compound & system & theory & remark & result \\
\hline
an intermediate of the gas-phase ligand exchange W((CH3)3CN)2(N(CH3)2)2 + BH3 → WH((CH3)3CN)2(N(CH3)2) + BH2N(CH3)2 & singlet, with both the old and the new bonds & ωB97M-V//ωB97X-D3(BJ) & not checked against measurements & H − H(separated reactants) at 298 K -154.8 kJ mol⁻¹ \\
α-quartz SiO2(0001) (9.7 geminal silanols per nm²) with 6.3 OH per nm² replaced by Cl & one impact of a neutral 25 eV Ar atom, incident along the normal, on a line that passes 1.52 Å from Cl 0.7 Å above the top and 1.33 Å from O 2.2 Å below the top, slab at 0 K, depths below the host's highest atom, negative above it & r2SCAN molecular dynamics & one trajectory, not a mean & depth of the incident particle at 1.2 fs -4.05 Å; depth of the incident particle at 7.1 fs -3.40 Å; depth of the incident particle at 13 fs -2.75 Å; depth of the incident particle at 19 fs -2.12 Å; depth of the incident particle at 25.2 fs -1.51 Å; depth of the incident particle at 32.1 fs -0.94 Å \\
O interstitial near the amorphous HfO2/amorphous SiO2 interface & 2.1 Å into the amorphous HfO2 from interface 2, bonded to 1 Hf + 1 Si at charge 0, bonded to 2 Hf + 1 Si at charge -2, Fermi level at the VBM of amorphous HfO2, against O2 molecules & DFT-HSE06 & one site in one model; its depth differs with its charge; not checked against measurements & ΔHf (q = -1) 2.68 eV; ΔHf (q = -2) 4.32 eV \\
unsupported 6-cation-layer Hf0.5Zr0.5O2 (101) slab cleaved from the tetragonal P42/nmc phase & indexed on a 3.6 × 3.6 × 5.2 Å cell, Hf and Zr in alternate planes, bare, doped with 1 Si for Hf per 45 Å² cell, dopants in the outermost cation layer & LDA on r2SCAN+rVV10 geometries & not checked against measurements; the doped film is only metastable & E_sol (α-cristobalite in, m-HfO2 out) 0.564 eV per Si; ΔE_vac(doped) − ΔE_vac(undoped) with ΔE_vac taken as dopant-side face minus far face 0.09 eV \\
an As vacancy near the interface of pseudomorphic Al0.25Ga0.75As on GaAs(001) & 6.4 Å into the GaAs from interface 1, at a site bonded to 4 Ga & DFT-r2SCAN & one site in one model; one charge is only metastable; the same calculation in HSE06 missed its lab check & trap energy ET − EV for the +3/+2 transition, with respect to the GaAs valence band -0.16 eV; trap energy ET − EV for the +3/+1 transition, with respect to the GaAs valence band -0.28 eV; trap energy ET − EV for the +2/+1 transition, with respect to the GaAs valence band -0.40 eV \\
CHOH* on Ir(211) with C5H5 preadsorbed at 1.6 nm⁻² & 1.82 nm² cell & rev-vdW-DF2 & - & smallest bond length between C of the adsorbate and Ir of the surface 2.08 Å; C–H bond length in the adsorbate 1.10 Å; C–O bond length in the adsorbate 1.37 Å; O–H bond length in the adsorbate 0.99 Å \\
bare Mo(110) slab & Si atom (in CH3Si; bonded to C, and to 4 Mo of the surface) of reacted SiMeCl3 (split into CH3Si (on Mo) and 3 × Cl (on Mo)), coverage 0.89 per nm² & PBEsol ΔSCF on r2SCAN+rVV10 geometries & its lab check passed, but had no case like this; other products may be lower & Si 2p3/2 core-level binding energy relative to EF (calibrated against one experimental peak) 98.97 eV \\
ruthenocene adsorbed on bare GaSb (110) & coverage 0.63 per nm², intact & r2SCAN+rVV10 & - & minimum nonbonded C(ads)···Ga(surf) distance 2.75 Å; maximum change in Ru–C bond length upon adsorption -0.014 Å; largest C-C bond length change upon adsorption 0.011 Å \\